First-principles data

formula; space group; system; method; electronic DOS in a window of about ±0.4 eV centered on the Fermi energy [states/eV per atom]
Sc5Sb4Bi; Immm; Sn substituting for Sb (site 2 of 2), 25% Sn; optB88-vdW; 0.357